First-principles data

Within r²SCAN on HSE06 geometries, a v_O-v_O pair in magnesium monoxide (MgO) (charge +1, spin 1/2, about D2h symmetry, nucleus: Mg with 4 O at 2.05 to 2.11 Å, 3.03 Å from the atom with the most spin, mean of 2 alike) (remark: the isotropic part lacks core polarization) is found to have a ²⁵Mg isotropic hyperfine coupling constant of 18.5 MHz and a b(²⁵Mg) = (A∥ − a)/2 of -1.65 MHz.